DFT results

DFT-HSE06 run on baddeleyite-type HfO2, (Nb_{Hf} + Lu_{Hf}) complex, in its lowest form at each charge (remark: the supercell may bias an open shell's anisotropy; not checked against measurements) finished: lowest principal value of the elastic dipole (positive if it expands the crystal) (charge +1, Fermi level at the valence band top) = 1.0 eV, middle principal value of the elastic dipole (positive if it expands the crystal) (charge +1, Fermi level at the valence band top) = 2.5 eV, highest principal value of the elastic dipole (positive if it expands the crystal) (charge +1, Fermi level at the valence band top) = 3.7 eV
DFT-r2SCAN run on low quartz (O2Si), (V_{Si} + Ge_{Si}) complex, in its lowest form at each charge (remark: depends on the cell's size; the supercell may bias an open shell's anisotropy; not checked against measurements) finished: lowest principal value of the elastic dipole (positive if it expands the crystal) (charge -1, Fermi level at the valence band top) = -24.3 eV, middle principal value of the elastic dipole (positive if it expands the crystal) (charge -1, Fermi level at the valence band top) = -7.4 eV, highest principal value of the elastic dipole (positive if it expands the crystal) (charge -1, Fermi level at the valence band top) = 8.4 eV